Relaxed structures from a DFT study of these cases:
- an N vacancy with added H and F near the interface of Al2O3 on GaN(0001)
- an N vacancy near the interface of Al2O3 on GaN(0001)

They can include metastable forms and reference structures, such as a clean host or a free molecule. Learned potentials proposed many of the starting structures, and made any amorphous part.

A periodic cell (Al52FGa75H5N74O79, charge +2, net moment 1 μB), relaxed in r2SCAN:
286
Lattice="11.4785 0 0 -0.4415 11.47 0 -0.3313 -0.3754 23.6772" pbc="T T T"
N 7.862 5.491 0.035
N 0.795 10.08 0.033
N 8.743 2.451 0.106
N 2.528 4.004 0.072
N 10.954 4.78 0.132
N 6.964 8.548 0.144
N 6.542 0.168 0.221
N 0.339 1.683 0.18
N 4.748 6.261 0.161
N 3.904 9.358 0.187
N 1.685 7.057 0.254
N 10.046 7.827 0.298
N 9.156 10.882 0.285
Ga 5.164 1.478 0.662
Ga 2.16 2.191 0.686
Ga 7.36 3.732 0.668
Ga 4.316 4.464 0.74
Ga 2.546 10.625 0.733
Ga 8.301 0.728 0.842
Ga 10.477 3 0.761
Ga 1.228 5.239 0.797
Ga 9.575 5.998 0.8
Ga 6.557 6.745 0.761
Ga 3.483 7.567 0.814
Ga 0.345 8.352 0.83
Ga 5.673 9.825 0.812
Ga 10.968 11.334 0.786
Ga 8.683 9.079 0.881
N 5.193 1.441 2.654
N 2.118 2.2 2.659
N 10.508 2.968 2.713
N 7.404 3.727 2.67
N 4.317 4.486 2.703
N 1.236 5.262 2.745
N 9.617 6.013 2.75
N 6.539 6.785 2.723
N 2.547 10.623 2.699
N 10.96 11.375 2.731
N 8.294 0.692 2.77
N 3.445 7.559 2.757
N 0.362 8.328 2.772
N 8.728 9.089 2.804
N 5.658 9.855 2.751
Ga 3.44 0.939 3.322
Ga 0.362 1.698 3.341
Ga 5.65 3.213 3.318
Ga 2.561 3.969 3.337
Ga 7.847 5.496 3.348
Ga 4.777 6.266 3.337
Ga 3.881 9.362 3.345
Ga 6.515 0.185 3.351
Ga 8.734 2.482 3.357
Ga 10.944 4.744 3.365
Ga 1.681 7.042 3.382
Ga 10.061 7.801 3.372
Ga 6.962 8.567 3.391
Ga 0.803 10.117 3.381
Ga 9.184 10.884 3.379
N 6.529 0.183 5.306
N 3.436 0.94 5.288
N 0.36 1.699 5.306
N 8.751 2.469 5.319
N 5.655 3.224 5.287
N 2.56 3.973 5.304
N 10.946 4.743 5.326
N 7.864 5.515 5.307
N 4.783 6.281 5.3
N 10.067 7.806 5.333
N 6.977 8.586 5.34
N 3.885 9.363 5.303
N 0.794 10.114 5.334
N 9.192 10.881 5.332
N 1.68 7.039 5.359
Ga 8.298 0.681 5.942
Ga 5.199 1.448 5.927
Ga 7.418 3.737 5.934
Ga 4.329 4.495 5.91
Ga 1.231 5.224 5.925
Ga 9.622 6.02 5.948
Ga 6.553 6.794 5.935
Ga 3.479 7.574 5.889
Ga 0.34 8.337 5.934
Ga 5.653 9.874 5.938
Ga 2.562 10.635 5.938
Ga 11.393 -0.073 5.962
Ga 2.116 2.196 5.957
Ga 10.516 2.959 5.963
Ga 8.752 9.097 5.953
N -0.071 -0.082 7.921
N 8.307 0.67 7.902
N 5.189 1.452 7.88
N 2.11 2.204 7.932
N 10.532 2.959 7.937
N 7.428 3.744 7.89
N 4.323 4.514 7.869
N 1.229 5.233 7.931
N 9.631 6.022 7.912
N 6.568 6.815 7.891
N 3.475 7.579 7.873
N 0.362 8.321 7.936
N 8.782 9.096 7.914
N 5.651 9.882 7.896
N 2.557 10.636 7.893
Ga 1.709 7.032 8.236
Ga 6.527 0.208 8.531
Ga 8.745 2.453 8.517
Ga 5.653 3.231 8.482
Ga 2.591 3.973 8.539
Ga 7.865 5.523 8.544
Ga 4.806 6.291 8.466
Ga 6.997 8.621 8.501
Ga 3.883 9.381 8.5
Ga 0.81 10.123 8.546
Ga 3.441 0.938 8.561
Ga 0.36 1.675 8.61
Ga 10.917 4.748 8.565
Ga 10.066 7.79 8.559
Ga 9.206 10.886 8.56
N 5.646 3.254 10.409
N 4.837 6.312 10.403
F 1.96 6.784 10.374
N 7.001 8.675 10.446
N 6.501 0.26 10.484
N 3.42 0.929 10.522
N 8.741 2.456 10.457
N 2.62 3.975 10.525
N 7.856 5.525 10.517
N 10.061 7.768 10.528
N 3.858 9.397 10.456
N 0.814 10.118 10.497
N 9.227 10.897 10.519
N 0.356 1.656 10.62
N 10.896 4.756 10.561
Ga 7.4 3.716 11.043
Ga 10.457 2.911 11.133
Ga 4.412 4.547 11.064
Ga 1.194 5.033 11.138
Ga 6.587 6.864 11.072
Ga 3.739 7.657 11.114
Ga 8.77 9.137 11.105
Ga 5.667 9.954 11.056
Ga 8.287 0.682 11.164
Ga 5.165 1.526 11.153
Ga 2.144 2.185 11.211
Ga 0.269 8.412 11.216
Ga 2.544 10.636 11.199
Ga -0.076 -0.16 11.291
Ga 9.558 6.026 11.294
H 8.326 0.606 12.696
O 6.631 7.405 12.834
O 4.79 1.912 12.923
O 7.3 3.335 12.858
O 4.837 4.759 12.893
O 1.08 5.069 12.944
O 3.911 7.507 12.9
O 9.154 8.945 12.932
O 5.342 9.993 12.869
O 1.814 2.455 13.042
O 10.352 2.957 13.056
O 9.061 6.134 13.142
O -0.208 10.639 13.072
O 2.553 10.826 13.086
Al 5.602 3.269 13.742
Al 8.185 7.682 13.692
O 0.418 7.844 13.697
Al 0.44 3.537 13.814
H 1.217 8.393 13.799
Al 5.35 8.4 13.838
Al 8.689 2.868 13.877
Al 4.145 6.041 13.902
Al 4.167 10.885 13.928
Al 10.528 9.267 14.187
Al 1.129 11.24 14.31
Al 0.89 6.207 14.358
Al 2.82 2.442 14.538
O 8.596 1.303 14.746
O -0.406 5.01 14.81
O 2.622 6.09 14.771
Al 9.296 5.684 14.93
O 6.991 8.645 14.862
O 5.481 0.468 15.027
O 4.125 3.589 14.99
O 5.16 6.876 15.04
O 4.248 9.409 14.969
O 0.335 0.871 15.083
O 9.606 7.614 15.117
O 2.981 0.781 15.214
O 6.609 2.954 15.234
O 8.891 3.977 15.182
O 0.733 9.783 15.301
O 9.429 10.271 15.276
Al 10.093 0.543 15.382
O 1.353 3.166 15.371
Al 6.975 1.164 15.611
O 7.542 5.933 15.708
Al 7.938 9.658 15.991
Al 6.527 7.326 16.154
Al 7.422 4.193 16.309
O 0.792 6.426 16.376
Al 4.449 0.843 16.517
Al 2.526 6.486 16.492
Al 0.612 1.972 16.64
Al -0.167 4.982 16.608
O 7.213 11.104 16.579
Al 4.332 3.941 16.732
Al 4.065 9.161 16.669
O 10.3 1.465 16.847
O 2.564 8.214 16.84
Al 1.004 9.189 16.921
O 9.785 5.815 16.973
Al 9.607 7.593 17.032
O 7.964 8.276 17.106
O 6.104 1.442 17.224
O 3.776 2.366 17.299
O 5.312 8.04 17.347
O 5.902 4.512 17.378
O 3.215 5.192 17.438
O 10.815 8.833 17.44
O 0.03 3.543 17.541
O 3.941 10.75 17.457
O 8.501 3.82 17.776
Al 7.104 0.378 18.106
O 1.471 1.332 18.075
Al 9.523 2.442 18.061
O 1.565 9.863 18.506
Al 9.053 5.347 18.711
O 8.467 1.176 18.779
Al 3.345 2.331 19.02
O 9.678 7.216 19.003
Al 5.063 7.67 19.075
Al 10.258 9.28 19.124
Al 1.513 -0.016 19.221
Al 5.885 4.641 19.216
O 1.619 6.629 19.336
O 8.665 10.107 19.327
O 5.876 10.778 19.254
O -0.644 10.994 19.308
Al 0.301 3.453 19.411
O 2.133 3.651 19.372
Al 2.907 5.311 19.374
O 4.63 6.005 19.421
O 3.728 8.793 19.41
Al 4.06 10.639 19.37
O 10.551 2.179 19.511
O 10.7 4.954 19.451
O 3.38 0.607 19.604
Al 1.927 8.43 19.65
Al 9.848 0.476 19.684
O 4.823 3.263 19.679
O 7.529 5.205 19.707
Al -0.227 6.658 19.84
O 6.498 8.083 19.93
Al 7.1 9.681 19.863
O 0.105 8.484 20.084
O 1.569 -0.288 21.141
O 6.732 2.073 21.34
O 0.524 3.616 21.317
O 3.012 5.161 21.29
O 3.953 10.606 21.317
O 9.317 0.613 21.413
O 3.403 2.289 21.543
O 5.795 4.769 21.525
O 2.03 8.617 21.465
Al 5.248 2.931 21.573
O 8.958 3.85 21.578
O 10.775 6.308 21.569
O 7.235 9.752 21.63
Al 3.155 0.454 21.678
Al 7.597 5.125 21.657
O 8.018 6.913 21.725
O 4.825 7.639 21.733
O 10.017 9.253 21.734
Al 0.468 9.581 21.767
Al 8.347 2.122 21.895
Al 2.228 3.646 21.859
Al 10.598 4.508 21.933
Al 6.628 8.062 21.885
Al 4.466 5.896 21.975
Al 3.653 8.99 22.012
Al 8.756 10.467 22.147
Al 9.62 7.52 22.153
H -0.017 1.286 22.836
H 6.249 -0.235 22.876
H 1.353 6.71 22.911
N 3.095 0.509 23.645
N 5.264 2.861 23.644

A periodic cell (Al52FGa75H5N74O79, charge +1), relaxed in r2SCAN:
286
Lattice="11.4785 0 0 -0.4415 11.47 0 -0.3313 -0.3754 23.6772" pbc="T T T"
N 7.853 5.496 0.041
N 0.791 10.088 0.041
N 8.733 2.459 0.114
N 2.521 4.006 0.07
N 10.947 4.784 0.127
N 6.531 0.172 0.234
N 0.33 1.69 0.188
N 4.743 6.264 0.18
N 6.955 8.555 0.156
N 3.9 9.361 0.193
N 1.677 7.061 0.256
N 10.036 7.835 0.299
N 9.149 10.896 0.284
Ga 5.151 1.484 0.669
Ga 2.152 2.196 0.692
Ga 7.345 3.738 0.674
Ga 4.305 4.465 0.748
Ga 2.541 10.627 0.74
Ga 8.29 0.734 0.849
Ga 10.467 3.008 0.769
Ga 1.22 5.24 0.795
Ga 9.566 6.003 0.798
Ga 6.55 6.75 0.775
Ga 3.474 7.572 0.82
Ga 0.335 8.357 0.831
Ga 5.661 9.829 0.827
Ga 10.96 11.34 0.791
Ga 8.674 9.091 0.88
N 5.173 1.444 2.665
N 2.1 2.203 2.67
N 10.488 2.973 2.722
N 7.382 3.73 2.678
N 4.295 4.49 2.716
N 1.216 5.262 2.743
N 9.596 6.013 2.75
N 6.517 6.788 2.738
N 2.532 10.624 2.706
N 10.939 11.38 2.735
N 8.273 0.695 2.779
N 3.424 7.563 2.76
N 0.339 8.332 2.77
N 8.704 9.097 2.804
N 5.634 9.857 2.766
Ga 3.42 0.938 3.335
Ga 5.627 3.215 3.329
Ga 6.493 0.187 3.364
Ga 0.341 1.7 3.351
Ga 8.711 2.486 3.367
Ga 2.537 3.974 3.352
Ga 10.926 4.75 3.374
Ga 7.825 5.498 3.358
Ga 4.75 6.272 3.354
Ga 1.659 7.044 3.382
Ga 10.034 7.804 3.369
Ga 6.94 8.571 3.402
Ga 3.856 9.358 3.366
Ga 0.783 10.121 3.381
Ga 9.164 10.888 3.389
N 6.498 0.18 5.32
N 3.407 0.934 5.302
N 0.328 1.696 5.316
N 8.72 2.469 5.33
N 5.625 3.223 5.297
N 2.526 3.979 5.32
N 10.92 4.748 5.335
N 7.827 5.514 5.317
N 4.74 6.289 5.318
N 1.64 7.043 5.341
N 10.022 7.805 5.319
N 3.846 9.353 5.326
N 0.765 10.12 5.324
N 9.163 10.882 5.342
N 6.94 8.588 5.35
Ga 5.168 1.447 5.941
Ga 4.301 4.497 5.923
Ga 6.512 6.795 5.949
Ga 3.413 7.565 5.935
Ga 0.3 8.339 5.92
Ga 11.367 -0.081 5.977
Ga 8.268 0.68 5.957
Ga 2.086 2.195 5.964
Ga 10.487 2.963 5.969
Ga 7.386 3.736 5.951
Ga 1.203 5.25 5.956
Ga 9.589 6.023 5.952
Ga 8.717 9.095 5.963
Ga 5.613 9.871 5.958
Ga 2.523 10.626 5.959
N -0.105 -0.094 7.94
N 8.268 0.667 7.917
N 5.153 1.449 7.894
N 2.077 2.192 7.935
N 10.497 2.955 7.938
N 7.391 3.737 7.91
N 4.298 4.511 7.878
N 9.587 6.019 7.912
N 6.517 6.813 7.902
N 3.386 7.563 7.914
N 0.273 8.348 7.858
N 8.724 9.096 7.92
N 5.599 9.88 7.915
N 2.506 10.616 7.918
N 1.194 5.251 7.951
Ga 1.588 7.08 8.416
Ga 8.717 2.448 8.534
Ga 5.615 3.226 8.509
Ga 2.559 3.971 8.52
Ga 4.748 6.296 8.489
Ga 6.946 8.618 8.518
Ga 3.834 9.355 8.532
Ga 6.487 0.206 8.554
Ga 3.408 0.916 8.564
Ga 0.321 1.666 8.607
Ga 10.883 4.748 8.565
Ga 7.824 5.524 8.554
Ga 10.022 7.795 8.556
Ga 0.756 10.083 8.579
Ga 9.167 10.879 8.575
H 1.191 7.305 10.027
N 5.613 3.242 10.445
N 4.813 6.304 10.421
N 6.462 0.269 10.509
N 3.398 0.875 10.525
N 8.726 2.447 10.475
N 2.619 3.927 10.492
N 7.825 5.516 10.525
N 10.006 7.75 10.518
N 6.953 8.671 10.459
N 3.829 9.361 10.485
N 9.195 10.884 10.53
N 0.321 1.622 10.607
N 10.872 4.745 10.556
N 0.78 10.003 10.559
Ga 7.38 3.706 11.049
Ga 4.381 4.549 11.094
Ga 1.191 4.959 11.104
Ga 6.564 6.858 11.098
Ga 8.725 9.121 11.112
Ga 5.63 9.959 11.086
Ga 8.26 0.673 11.189
Ga 5.111 1.522 11.19
Ga 2.115 2.133 11.159
Ga 10.444 2.897 11.159
Ga 3.758 7.641 11.211
Ga 2.513 10.581 11.223
Ga 9.53 6.016 11.301
Ga 0.191 8.313 11.27
Ga -0.539 11.269 11.308
F 2.2 6.56 11.652
H 8.286 0.605 12.721
O 7.302 3.338 12.866
O 1.003 4.804 12.898
O 4.804 4.819 12.921
O 6.649 7.393 12.859
O 9.1 8.95 12.925
O 5.356 10.068 12.896
O 4.665 2.011 12.971
O 1.842 2.275 12.993
O 4.05 7.619 12.983
O 10.382 2.899 13.097
O 0.227 7.758 13.077
O -0.235 10.659 13.082
O 2.557 10.761 13.087
O 9.081 6.114 13.152
Al 8.196 7.655 13.708
Al 0.544 3.339 13.798
Al 5.622 3.332 13.77
Al 8.702 2.894 13.922
Al 4.11 6.124 13.932
Al 0.867 6.279 13.874
Al 5.405 8.473 13.864
Al 4.141 10.93 14.001
Al 10.566 9.185 14.118
Al 1.142 11.064 14.319
Al 3.005 2.303 14.379
O 2.469 6.189 14.684
O 8.681 1.317 14.771
O -0.247 5.309 14.911
Al 9.411 5.735 14.949
O 7.003 8.633 14.876
O 5.583 0.531 14.997
O 4.177 3.566 14.99
O 4.352 9.472 15.023
O 5.112 6.846 15.149
O 9.643 7.651 15.106
O 3.146 0.646 15.153
O 0.468 0.733 15.195
O 6.719 2.989 15.212
O 9.003 4.032 15.182
O 0.691 9.517 15.206
O 9.453 10.27 15.232
O 1.487 3.044 15.293
Al 10.19 0.523 15.392
Al 7.067 1.182 15.613
O 7.578 5.969 15.683
Al 7.982 9.661 15.968
Al 6.531 7.329 16.179
Al 7.481 4.245 16.292
Al 2.517 6.541 16.431
Al 4.552 0.858 16.515
Al 0.715 2.027 16.634
O 7.259 11.099 16.584
Al 4.332 3.963 16.716
Al -0.063 5.216 16.689
Al 4.139 9.204 16.705
O 10.387 1.579 16.792
O 0.804 6.743 16.828
O 2.697 8.239 16.801
Al 0.963 8.872 16.861
O 9.782 5.86 16.989
Al 9.596 7.629 17.063
O 7.966 8.295 17.111
O 6.189 1.474 17.219
O 3.827 2.361 17.277
O 5.921 4.523 17.354
O 3.196 5.217 17.374
O 5.377 8.091 17.394
O 10.733 8.92 17.437
O 0.202 3.679 17.482
O 4.03 10.792 17.496
O 8.525 3.85 17.77
Al 9.534 2.463 18.021
Al 7.149 0.373 18.102
O 1.553 1.397 18.119
O 1.542 9.788 18.436
O 8.522 1.182 18.745
Al 9.069 5.376 18.718
Al 3.304 2.307 18.969
O 9.682 7.226 19.031
Al 5.079 7.683 19.091
Al 10.291 9.34 19.118
Al 1.564 -0.058 19.162
Al 5.891 4.633 19.186
O 5.931 10.808 19.288
O -0.611 11.051 19.283
Al 0.342 3.503 19.361
O 2.17 3.679 19.38
O 10.722 4.98 19.44
Al 2.925 5.334 19.375
O 4.643 6.008 19.393
O 1.656 6.644 19.444
O 3.754 8.822 19.442
O 8.701 10.14 19.382
Al 4.121 10.659 19.399
O 10.585 2.236 19.451
O 3.403 0.588 19.607
Al 9.894 0.53 19.687
O 4.825 3.257 19.664
O 7.53 5.208 19.705
Al 1.944 8.449 19.655
Al -0.208 6.684 19.849
Al 7.135 9.685 19.881
O 6.509 8.096 19.958
O 0.107 8.513 20.094
O 1.589 -0.304 21.123
O 6.734 2.081 21.343
O 0.534 3.633 21.302
O 3.042 5.154 21.305
O 3.986 10.621 21.346
O 9.345 0.651 21.413
O 3.407 2.283 21.549
Al 5.24 2.936 21.547
O 5.798 4.772 21.533
O 2.039 8.633 21.478
O 8.961 3.86 21.578
O 10.777 6.319 21.575
Al 3.159 0.454 21.675
Al 7.594 5.132 21.651
O 8.017 6.918 21.736
O 4.829 7.636 21.744
O 7.248 9.762 21.65
Al 2.236 3.647 21.848
O 10.028 9.268 21.756
Al 0.478 9.585 21.771
Al 8.345 2.139 21.906
Al 10.607 4.516 21.923
Al 6.631 8.072 21.897
Al 4.475 5.894 21.999
Al 3.662 8.997 22.016
Al 8.771 10.49 22.141
Al 9.621 7.532 22.151
H -0.026 1.297 22.844
H 6.235 -0.235 22.89
H 1.347 6.714 22.912
N 5.255 2.864 23.65
N 3.084 0.511 23.65

A periodic cell (Al52FGa75H5N74O79, charge -1), relaxed in r2SCAN:
286
Lattice="11.4785 0 0 -0.4415 11.47 0 -0.3313 -0.3754 23.6772" pbc="T T T"
N 7.852 5.489 0.035
N 0.789 10.079 0.03
N 8.73 2.45 0.105
N 2.521 3.998 0.057
N 10.944 4.776 0.11
N 6.957 8.548 0.149
N 6.532 0.164 0.226
N 0.329 1.677 0.173
N 4.743 6.259 0.169
N 1.679 7.055 0.244
N 3.902 9.358 0.184
N 10.034 7.829 0.291
N 9.146 10.886 0.274
Ga 5.152 1.475 0.664
Ga 2.152 2.186 0.678
Ga 7.346 3.731 0.672
Ga 4.307 4.459 0.736
Ga 2.54 10.618 0.736
Ga 8.292 0.724 0.847
Ga 10.468 2.998 0.754
Ga 1.218 5.232 0.781
Ga 9.567 5.997 0.791
Ga 6.55 6.744 0.772
Ga 3.476 7.567 0.812
Ga 0.335 8.348 0.824
Ga 5.664 9.82 0.826
Ga 10.959 11.327 0.786
Ga 8.676 9.081 0.883
N 2.107 2.185 2.647
N 5.182 1.434 2.654
N 10.492 2.955 2.701
N 7.39 3.723 2.668
N 4.307 4.482 2.695
N 1.22 5.249 2.725
N 9.6 6.009 2.738
N 6.525 6.781 2.729
N 3.432 7.553 2.747
N 2.537 10.61 2.699
N 10.947 11.361 2.727
N 8.281 0.681 2.771
N 0.348 8.32 2.758
N 8.716 9.083 2.803
N 5.645 9.845 2.761
Ga 3.429 0.925 3.331
Ga 0.348 1.685 3.341
Ga 5.635 3.207 3.329
Ga 2.55 3.957 3.329
Ga 6.501 0.176 3.368
Ga 8.716 2.474 3.365
Ga 10.923 4.736 3.357
Ga 7.832 5.492 3.363
Ga 4.758 6.263 3.352
Ga 1.667 7.033 3.377
Ga 10.051 7.794 3.383
Ga 6.953 8.559 3.413
Ga 3.866 9.347 3.369
Ga 0.792 10.102 3.393
Ga 9.173 10.874 3.398
N 6.511 0.17 5.314
N 3.427 0.918 5.285
N 0.34 1.675 5.293
N 8.723 2.455 5.316
N 5.639 3.218 5.286
N 2.551 3.95 5.275
N 10.909 4.726 5.299
N 7.838 5.51 5.312
N 4.755 6.281 5.302
N 1.657 7.02 5.324
N 10.059 7.795 5.33
N 3.867 9.34 5.317
N 0.783 10.091 5.334
N 9.178 10.865 5.342
N 6.966 8.575 5.353
Ga 5.184 1.443 5.949
Ga 4.311 4.493 5.925
Ga 1.207 5.204 5.895
Ga 3.43 7.553 5.94
Ga 8.282 0.666 5.966
Ga 2.099 2.176 5.952
Ga 10.494 2.939 5.959
Ga 7.399 3.731 5.96
Ga 9.602 6.016 5.967
Ga 6.521 6.786 5.97
Ga 0.339 8.308 5.971
Ga 8.747 9.075 5.992
Ga 5.634 9.858 5.97
Ga 2.546 10.614 5.97
Ga 10.944 11.37 5.986
N 1.184 5.154 7.821
N -0.076 -0.12 7.931
N 8.289 0.652 7.912
N 5.177 1.46 7.89
N 2.089 2.164 7.901
N 10.497 2.915 7.908
N 7.406 3.744 7.906
N 4.303 4.523 7.863
N 9.603 6.021 7.913
N 6.524 6.813 7.91
N 3.398 7.561 7.898
N 0.366 8.289 7.934
N 8.785 9.068 7.939
N 5.635 9.872 7.91
N 2.543 10.617 7.906
Ga 1.646 6.932 8.381
Ga 8.719 2.44 8.541
Ga 5.62 3.251 8.525
Ga 2.563 3.943 8.501
Ga 10.882 4.711 8.537
Ga 4.746 6.314 8.545
Ga 6.989 8.614 8.542
Ga 6.505 0.204 8.567
Ga 3.428 0.92 8.568
Ga 0.337 1.649 8.612
Ga 7.836 5.537 8.583
Ga 10.101 7.773 8.639
Ga 3.864 9.356 8.565
Ga 0.806 10.077 8.619
Ga 9.197 10.866 8.59
H 1.453 6.396 9.985
N 5.607 3.321 10.446
N 2.599 3.924 10.44
N 4.681 6.439 10.447
N 6.494 0.301 10.507
N 3.422 0.959 10.515
N 8.711 2.458 10.47
N 10.824 4.702 10.489
N 7.807 5.579 10.544
N 7.038 8.689 10.467
N 3.909 9.468 10.477
N 9.227 10.888 10.532
N 0.323 1.645 10.603
N 10.238 7.76 10.587
N 0.828 10.114 10.556
Ga 1.181 5.045 11.003
Ga 10.437 2.911 11.139
Ga 7.381 3.754 11.062
Ga 4.335 4.654 11.126
Ga 6.458 6.914 11.102
Ga 8.861 9.089 11.111
Ga 5.676 9.963 11.076
Ga 8.283 0.677 11.187
Ga 5.141 1.581 11.172
Ga 2.112 2.193 11.15
Ga 2.57 10.665 11.194
Ga 9.575 6.048 11.281
Ga 3.295 7.774 11.264
Ga -0.503 11.281 11.302
Ga 0.681 8.291 11.383
F 2.835 5.794 12.262
H 8.351 0.614 12.718
O 0.689 4.969 12.782
O 7.33 3.309 12.866
O 4.989 4.851 12.932
O 6.651 7.435 12.858
O 4.053 7.751 12.943
O 5.444 10.126 12.899
O 4.718 2.003 12.956
O 1.834 2.469 12.982
O 9.106 8.99 12.95
O 10.363 2.899 13.092
O -0.211 10.715 13.106
O 2.589 10.853 13.091
O 9.073 6.129 13.15
O 0.194 7.854 13.265
Al 5.628 3.353 13.749
Al 8.2 7.681 13.686
Al 0.474 3.496 13.777
Al 4.014 6.169 13.758
Al 5.402 8.499 13.823
Al 8.716 2.884 13.907
Al 0.805 6.329 13.906
Al 4.201 10.955 13.932
Al 10.603 9.219 14.088
Al 1.159 11.125 14.344
Al 2.913 2.387 14.415
O 2.415 6.191 14.688
O 8.652 1.326 14.792
O -0.279 5.275 14.934
Al 9.373 5.732 14.926
O 6.984 8.627 14.887
O 5.533 0.557 15.011
O 4.135 3.587 14.972
O 4.356 9.517 14.997
O 5.028 6.84 15.096
O 9.595 7.627 15.134
O 0.44 0.78 15.203
O 3.059 0.75 15.203
O 6.67 3.001 15.233
O 8.97 4.03 15.184
O 1.403 3.121 15.294
O 0.711 9.61 15.262
O 9.45 10.269 15.255
Al 10.17 0.528 15.391
Al 7.027 1.203 15.612
O 7.547 5.962 15.714
Al 7.962 9.659 15.968
Al 6.455 7.306 16.116
Al 7.457 4.243 16.293
Al 2.522 6.554 16.403
Al 4.495 0.884 16.496
Al 0.676 2.045 16.619
O 7.221 11.099 16.573
Al 4.315 3.993 16.686
Al -0.077 5.221 16.7
Al 4.123 9.22 16.662
O 10.355 1.576 16.81
O 0.806 6.735 16.834
O 2.686 8.251 16.806
Al 0.96 8.895 16.867
O 9.774 5.867 17.04
Al 9.563 7.636 17.025
O 7.948 8.319 17.138
O 6.151 1.478 17.23
O 3.806 2.4 17.282
O 5.896 4.532 17.362
O 3.183 5.236 17.386
O 5.348 8.09 17.368
O 0.166 3.685 17.511
O 10.731 8.889 17.453
O 3.996 10.8 17.481
O 8.499 3.85 17.783
Al 9.5 2.459 18.031
Al 7.116 0.368 18.087
O 1.52 1.415 18.125
O 1.539 9.798 18.453
O 8.49 1.169 18.749
Al 9.055 5.385 18.728
Al 3.292 2.319 18.966
O 9.668 7.24 19.091
Al 5.066 7.681 19.061
Al 10.264 9.303 19.124
Al 1.538 -0.05 19.157
Al 5.876 4.632 19.18
O 5.907 10.793 19.273
O -0.63 11.031 19.281
Al 0.321 3.486 19.365
O 2.155 3.683 19.393
Al 2.909 5.34 19.353
O 4.631 6.011 19.403
O 3.746 8.816 19.445
O 8.687 10.136 19.394
Al 4.093 10.656 19.369
O 10.553 2.225 19.463
O 10.695 4.968 19.492
O 1.64 6.644 19.455
O 3.387 0.596 19.601
Al 9.87 0.509 19.675
O 4.816 3.258 19.676
O 7.513 5.207 19.713
Al 1.936 8.449 19.654
Al -0.217 6.683 19.862
O 6.491 8.085 19.947
Al 7.114 9.673 19.862
O 0.107 8.517 20.108
O 1.574 -0.299 21.123
O 6.727 2.074 21.338
O 0.525 3.607 21.306
O 3.029 5.157 21.302
O 3.976 10.623 21.331
O 9.331 0.641 21.409
O 3.402 2.279 21.549
Al 5.234 2.932 21.544
O 5.789 4.767 21.54
O 2.039 8.635 21.478
O 8.948 3.853 21.576
O 10.787 6.322 21.594
O 7.229 9.756 21.637
Al 3.151 0.451 21.663
Al 7.584 5.126 21.65
O 8.01 6.913 21.734
O 4.825 7.636 21.747
Al 2.231 3.643 21.833
O 10.013 9.263 21.751
Al 0.471 9.582 21.76
Al 8.339 2.131 21.898
Al 10.599 4.512 21.899
Al 6.623 8.065 21.889
Al 4.466 5.893 21.987
Al 3.663 8.999 22.005
Al 9.614 7.528 22.144
Al 8.754 10.48 22.13
H -0.027 1.28 22.829
H 6.237 -0.245 22.882
H 1.347 6.711 22.901
N 3.085 0.501 23.64
N 5.256 2.855 23.641
